the aqueous cleavage of the Si-O bond of SiF3-OAl(OH)2(H2O) (a cluster model of a silicate of Al) by F⁻, 3 further explicit waters, etchant at 1 mol/L, associative path | B3LYP-D4/C-PCM (remark: this method missed its lab check; the metal has fewer neighbors than in many solids, so may react far more easily than its film; the metal may hold too few waters; forms with a further bridge, which can be much lower, were left out) | ΔG at 25 °C from the lower to the upper of the two points defining the ωB97M-V barrier: 30.7 kJ/mol
aqueous cleavage of the Ge-O bond of GeH2(GeH3)-OH (a cluster model of germanium) by OH⁻, 3 extra explicit H2O, [etchant] = 1 M, associative pathway | B3LYP-D4/C-PCM (remark: this method missed its lab check) | ΔG at 25 °C from the lower to the upper of the two points defining the ωB97M-V barrier: 44.8 kJ/mol
breaking of the Sc-N bond in a cluster model of ScN, ScF₂(H₂O)-NHSc(OH)₂(H₂O), on reaction with HF₂⁻ in the aqueous phase, 3 added explicit waters, c(etchant) = 1 mol/L, via initial addition of the new group to the metal | B3LYP-D4/C-PCM (remark: this method missed its lab check; the metal has fewer neighbors than in many solids, so may react far more easily than its film; the metal may hold too few waters; ωB97M-V's barriers on metals are below measured ones; forms with a further bridge, which can be much lower, were left out) | ΔG at 25 °C from the lower to the upper of the two points defining the ωB97M-V barrier: 41.7 kJ/mol
Zr-N scission by HF₂⁻ at an oxidized Zr nitride surface (aqueous, cluster model ZrF₃-NHZr(OH)₃), 3 added explicit waters, c(etchant) = 1 mol/L, via initial addition of the new group to the metal | B3LYP-D4/C-PCM (remark: this method missed its lab check; the metal has fewer neighbors than in many solids, so may react far more easily than its film; the metal may hold too few waters; ωB97M-V's barriers on metals are below measured ones; forms with a further bridge, which can be much lower, were left out) | ΔG at 25 °C from the lower to the upper of the two points defining the ωB97M-V barrier: 62.6 kJ/mol
splitting of Si(OH)F₂-OH at its Si-O bond by HF₂⁻ dissolved in water, 3 extra explicit H2O, [etchant] = 1 M, associative pathway | B3LYP-D4/C-PCM (remark: this method missed its lab check) | ΔG at 25 °C from the lower to the upper of the two points defining the ωB97M-V barrier: 24.5 kJ/mol